hexagonal YGa2(11-20) (#191), 6.4 Å slab / DFT (PBE) / specific surface energy: 1.17 J m-2
thortveitite-type Mg2As2O7(110), 15.5 Å slab / DFT (PBE) (remark: doubtful: the cells may differ in a second way, such as a distortion that only some of them made, so their differences needn't come from the stated change) / specific surface energy: 0.42 J m-2
cubic SrF2 (Fm-3m), (111) surface, 16.6 Å film / PW91 / specific surface energy: 0.47 J m-2; vs experiment: surface energy = 0.43 J/m² (single crystal, (111) face, cleavage)
rhombohedral ScAlO3(11-20) (#148), 5.0 Å slab / r2SCAN meta-GGA / specific surface energy: 1.61 J m-2
beta-Ga2O3(100), 6.0 Å slab / optB86b-vdW (remark: doubtful: it includes the strain energy of another functional's geometry) / specific surface energy: 0.72 J m-2
tetragonal YSc2InN4(100) (#119), 7.0 Å slab / DFT (PBE) / specific surface energy: 0.92 J m-2
InGa2PAs2 (I-4m2), (100) surface, 6.1 Å film / PET-OMat-S (machine-learned potential) / specific surface energy: 0.57 J m-2
orthorhombic Cd2ZnSeTe2(010) (#44), 10.9 Å slab / DFT (PBE) (remark: doubtful: it includes the strain energy of another functional's geometry) / specific surface energy: 0.29 J m-2
orthorhombic NbSn2(010) (#70), 5.0 Å slab / r²SCAN+rVV10 (remark: doubtful: it includes the strain energy of another functional's geometry) / specific surface energy: 1.25 J m-2
HP3-SiS2(110), 5.7 Å slab / r2SCAN meta-GGA / specific surface energy: 0.67 J m-2
tetragonal W2MoSi6(110) (#139), 4.5 Å slab / optB88-vdW (remark: doubtful: it includes the strain energy of another functional's geometry) / specific surface energy: 2.25 J m-2
tetragonal Zr2Ni(101) (#140), 8.0 Å slab / DFT (PBEsol) / specific surface energy: 1.97 J m-2